When Ta2O5 (phase not stated) is measured, the electronic permittivity is 4.84 (refractive index squared) and the refractive index is 2.28 (at 400 nm). According to DFT-LDA, Ta2O5 (tantalum pentoxide) (space group Cmmm, orthorhombic) (optimized from a Cmmm geometry) has a lowest zone-center optical phonon frequency (negative if imaginary) of 23.80 cm⁻¹, an ε∞ (isotropic average) of 5.511 and a static refractive index n(0) averaged over directions of 2.348.

At the DFT (PBEsol) level, AlNiHf (space group P-62m, hexagonal) shows a density of states N(E) averaged over approximately EF ± 0.2 eV of 0.425 states/eV per atom.